When LiScTaCoCu2Al3 (space group Pm) is calculated with GGA-PBEsol, the electronic DOS in a window of about ±0.2 eV centered on the Fermi energy is 0.709 states/eV per atom.
We ran r2SCAN-L on GaAl3AsSb3 (space group P3m1) (+1% biaxial strain in the (10-10) plane) (remark: doubtful: the k-mesh, or the interpolation on it, may be too coarse) and found that its electronic DOS in a window of about ±0.2 eV centered on the Fermi energy is 0.025 states/eV per atom.
When NiAs-type ScTe (space group P63/mmc) is calculated with MS2, the electronic DOS in a window of about ±0.2 eV centered on the Fermi energy is 0.753 states/eV per atom.
When La2Co4InGa3 (space group P-4m2) ([001] axis strained uniaxially by +1%) is calculated with vdW-DF2, the electronic DOS in a window of about ±0.2 eV centered on the Fermi energy is 0.662 states/eV per atom.
When CoPd2CuSn4 (space group P3m1) is calculated with HSE, the electronic DOS in a window of about ±0.2 eV centered on the Fermi energy is 0.419 states/eV per atom.
We ran GGA-PBEsol on Mn2CoGe (space group F-43m) (at 12 GPa) and found that its electronic DOS in a window of about ±0.2 eV centered on the Fermi energy is 0.807 states/eV per atom, its mean Fermi velocity ⟨v_F⟩ is 1.283 10⁵ m/s, its electron spin polarization in an energy window around E_F is 97.55 % and its maximum site-projected spin moment is 2.461 μB.
We ran GGA-PBEsol on Sc4RuPd2Zn (space group R-3m) and found that its electronic DOS in a window of about ±0.2 eV centered on the Fermi energy is 0.565 states/eV per atom, its Voigt–Reuss–Hill shear modulus is 48.85 GPa, its E_Hill is 128.8 GPa, its elastic stiffness constant C11 is 184.2 GPa, its elastic stiffness constant C12 is 90.66 GPa and its elastic stiffness constant C13 is 80.87 GPa.
We ran DFT-LDA on Bi2AsSeCl (space group I-4m2) and found that its electronic DOS in a window of about ±0.2 eV centered on the Fermi energy is 0.128 states/eV per atom.